Calculated properties

Pt₃Pd₃Ag₃In₂Ga (Cmm2, no. 35) by DFT-HSE06 → theoretical bandgap 0.00 eV
CdY₂Ag (P4/mmm, no. 123), (001) in-plane biaxial strain of +1.2% by DFT-HSE06 → theoretical bandgap 0.00 eV
CsRbSn2Br6 (R32) by DFT-PBEsol → theoretical bandgap 0.64 eV
SrWO₄ (Cmc2₁, no. 36) by DFT-PBEsol → theoretical minimum direct energy gap 2.443 eV
LaMnAsO₆ (P312, no. 149), lattice parameters set to LaMnSbO₆ values by DFT-r2SCAN → lowest zone-center optical phonon frequency (negative if imaginary) 101.2 cm^-1
BaLaO₂Cl (P4mm, no. 99) by DFT (LDA) → cell volume per atom 24.1 A^3/atom
TaNbCo6Al4 (I4/mmm), -1.5% biaxial strain in the (001) plane by DFT-r2SCAN → cell volume per atom 11.9 A^3/atom
NiPdAg₂O₄ (P2/m, no. 10), (001) in-plane biaxial strain of +1% by vdW-DF-cx → cell volume per atom 12.6 A^3/atom
Fe₃Co₄Ge (P4/mmm, no. 123), at 8 GPa by DFT (LDA) → net magnetization 1.71 Bohr magnetons per atom
Ba₂Cu₂CoO₂S₂ (I4/mmm, no. 139), at 3 GPa by DFT-PBEsol → net magnetization 0.23 Bohr magnetons per atom
V₂WMoSi₄ (Pmm2, no. 25) by TPSS → formation energy per atom -0.27 eV/atom
Sr₂Ag (I4/mcm, no. 140) by r²SCAN+SOC → formation energy per atom -0.17 eV/atom
Ni₂B (I4/mcm, no. 140), (001) in-plane biaxial strain of +1% by LAK → theoretical bandgap 0.00 eV; vs experiment: unstrained Ni2B (I4/mcm): band gap 0 eV (metallic, no gap)
AlN (Fm-3m), -3.6% biaxial strain in the (001) plane by DFT-r2SCAN → low-frequency dielectric constant 20.9; vs experiment: unstrained AlN (wurtzite, P63mc): static permittivity 9 (at 1 MHz)
Ni₃O₄ (Cmmm, no. 65) by DFT-PBEsol (remark: not the ground state; doubtful) → cell volume per atom 9.3 A^3/atom
Ba₂SiGeSe₆ (C2, no. 5) by DFT (LDA) → conduction-band effective mass 0.33 m₀